First-principles data

With PET-OMAD-S (machine-learned potential), we obtain for V4Zr3HfC6N2 (Pm) a Voigt–Reuss–Hill shear modulus of 173.2 GPa, a Hill Young's modulus E_H of 424.4 GPa, a maximum zone-centre vibrational frequency of the computational cell of 677.6 cm-1, an excess enthalpy over a mechanical mixture of R-3m Hf2V2C3N and R-3m Zr2V2C3N of -0.495 meV/atom, a Poisson's ratio ν_H in the Hill approximation of 0.225 and a longitudinal wave velocity of the polycrystalline aggregate of 8.041 km/s.
With MACE-MPA-0 (machine-learned potential), we obtain for CaSrSb (I4/mmm) a Voigt–Reuss–Hill shear modulus of 23.01 GPa, a Hill Young's modulus E_H of 56.23 GPa, an elastic stiffness c11 of 58.27 GPa, an elastic stiffness c12 of 20.05 GPa, an elastic stiffness c13 of 17.07 GPa and an elastic stiffness c33 of 80.33 GPa.
With SevenNet-l3i5 (machine-learned potential), we obtain for In8Si3GeO4 (C2) a Voigt–Reuss–Hill shear modulus of 9.79 GPa, a Hill Young's modulus E_H of 27.05 GPa, a maximum zone-centre vibrational frequency of the computational cell of 291.5 cm-1, an excess enthalpy over a mechanical mixture of I-42d In2GeO and I-42d In2SiO of -0.661 meV/atom, a Poisson's ratio ν_H in the Hill approximation of 0.382 and a longitudinal wave velocity of the polycrystalline aggregate of 3.148 km/s.
Calculations on CdMg2S2Se (Cmc2_1) with PET-MAD-S 1.6 (machine-learned potential) yield a Voigt–Reuss–Hill shear modulus of 17.98 GPa, a Hill Young's modulus E_H of 48.67 GPa, a Poisson's ratio ν_H in the Hill approximation of 0.353, a longitudinal wave velocity of the polycrystalline aggregate of 4.815 km/s, a polycrystalline transverse sound velocity of 2.293 km/s and a Debye temperature Θ_D from the average sound velocity of 264.0 K.
Calculations on Hf2SSe3 (P2_1/m) with MACE-MPA-0+D3(BJ) (machine-learned potential) yield a Voigt–Reuss–Hill shear modulus of 26.48 GPa, a Hill Young's modulus E_H of 63.46 GPa and a Poisson's ratio ν_H in the Hill approximation of 0.198.
With MEAM (force field), we obtain for Ni2Co2Fe (R-3m) a Voigt–Reuss–Hill shear modulus of 79.82 GPa, a Hill Young's modulus E_H of 210.9 GPa, an elastic stiffness c11 of 323.5 GPa, an elastic stiffness c12 of 143.5 GPa, an elastic stiffness c13 of 129.1 GPa and an elastic stiffness c33 of 320.4 GPa.
With PBEsol, we obtain for Pd2AgSn4 (R-3m) a Voigt–Reuss–Hill shear modulus of 25.45 GPa, a Hill Young's modulus E_H of 69.73 GPa, an elastic stiffness c11 of 113.8 GPa, an elastic stiffness c12 of 78.45 GPa, an elastic stiffness c13 of 69.33 GPa and an elastic stiffness c33 of 144.0 GPa.
Calculations on MoNb2SiGe (Pmc2_1) with PET-OMat-S (machine-learned potential) yield a Voigt–Reuss–Hill shear modulus of 96.59 GPa, a Hill Young's modulus E_H of 247.5 GPa, a maximum zone-centre vibrational frequency of the computational cell of 405.7 cm-1, an excess enthalpy over a mechanical mixture of P4/mbm Nb2MoSi2 and P4/mbm Nb2MoGe2 of 2.057 meV/atom, a Poisson's ratio ν_H in the Hill approximation of 0.281 and a longitudinal wave velocity of the polycrystalline aggregate of 6.329 km/s.
Calculations on Cu3Zr4 (I4/mmm) with MACE-MPA-0 (machine-learned potential) yield a Voigt–Reuss–Hill shear modulus of 40.80 GPa, a Hill Young's modulus E_H of 108.4 GPa, an elastic stiffness c11 of 155.6 GPa, an elastic stiffness c12 of 74.84 GPa, an elastic stiffness c13 of 92.08 GPa and an elastic stiffness c33 of 123.1 GPa.
Calculations on Sc2AlN3 (I4/mmm) with PBEsol yield a Voigt–Reuss–Hill shear modulus of 166.8 GPa, a Hill Young's modulus E_H of 398.5 GPa, an elastic stiffness c11 of 447.6 GPa, an elastic stiffness c12 of 68.08 GPa, an elastic stiffness c13 of 130.0 GPa and an elastic stiffness c33 of 407.8 GPa.
With PET-OMat-S+D3(BJ) (machine-learned potential), we obtain for SnCdAg2S3Se (Cm) a Voigt–Reuss–Hill shear modulus of 13.67 GPa, a Hill Young's modulus E_H of 37.88 GPa, a Poisson's ratio ν_H in the Hill approximation of 0.385, a longitudinal wave velocity of the polycrystalline aggregate of 3.762 km/s, a polycrystalline transverse sound velocity of 1.625 km/s and a Debye temperature Θ_D from the average sound velocity of 187.1 K.
Calculations on K2Rb2OBr2 (I4/mmm) with LDA yield a Voigt–Reuss–Hill shear modulus of 9.52 GPa, a Hill Young's modulus E_H of 24.98 GPa, an elastic stiffness c11 of 49.71 GPa, an elastic stiffness c12 of 10.52 GPa and an elastic stiffness c13 of 9.11 GPa.
With PET-OMat-S (machine-learned potential), we obtain for In7P6As (Cm) a Voigt–Reuss–Hill shear modulus of 30.30 GPa, a Hill Young's modulus E_H of 77.14 GPa, a Poisson's ratio ν_H in the Hill approximation of 0.273 and an empirical Vickers hardness estimate of 4.576 GPa.
Calculations on V8Co3Pd9 (Cm) with PET-OMat-S (machine-learned potential) yield a Voigt–Reuss–Hill shear modulus of 58.17 GPa, a Hill Young's modulus E_H of 155.4 GPa, a maximum zone-centre vibrational frequency of the computational cell of 249.6 cm-1, an excess enthalpy over a mechanical mixture of Cmcm V2Co3 and Cmcm V2Pd3 of 38.59 meV/atom, a Poisson's ratio ν_H in the Hill approximation of 0.336 and a longitudinal wave velocity of the polycrystalline aggregate of 5.032 km/s.
With MACE-MPA-0 (machine-learned potential), we obtain for stannite SnZnAg2S4 a Voigt–Reuss–Hill shear modulus of 16.73 GPa, a Hill Young's modulus E_H of 45.34 GPa, an elastic stiffness c11 of 59.81 GPa, an elastic stiffness c12 of 45.75 GPa, an elastic stiffness c13 of 46.79 GPa and an elastic stiffness c33 of 73.61 GPa.
With r²SCAN, we obtain for SnMgCs2 (Cmcm) a Voigt–Reuss–Hill shear modulus of 5.20 GPa, a Hill Young's modulus E_H of 13.57 GPa, a Poisson's ratio ν_H in the Hill approximation of 0.305, a longitudinal wave velocity of the polycrystalline aggregate of 2.289 km/s, a polycrystalline transverse sound velocity of 1.213 km/s and a Debye temperature Θ_D from the average sound velocity of 111.0 K.